Calculated properties

DFT-PBEsol predicts that Mg₂Si₂PSbAs₂ (C2) has a bulk modulus of 60 GPa.
PET-MAD-S 1.6 (machine-learned potential) gives ZnCd₄S₂Se₃ (R3m) a bulk modulus of 54 GPa.
PET-OMat-S (machine-learned potential) gives Ca4Sn6AlZn (P1) a bulk modulus of 41 GPa.
PET-OMat-S (machine-learned potential) predicts that TaNi2As2 (P-3m1) has a bulk modulus of 153 GPa.
SevenNet-l3i5 (machine-learned potential) gives CaGaP (P4/nmm) a bulk modulus of 40 GPa.
DFT-HSE06 gives Zr₆HfAl (P6̄m2) a bulk modulus of 101 GPa.
MACE-MPA-0 (machine-learned potential) gives Bi5SbWO12 (P1) a bulk modulus of 67 GPa.
DFT-PBEsol predicts that Li2YO6I (R-3) has a bulk modulus of 111 GPa.